Simulation summary

When As1 Pd3 S5 (space group P212121, no. 19) is calculated with DFT (r2SCAN), the volume per atom is 18.4 Å3/atom.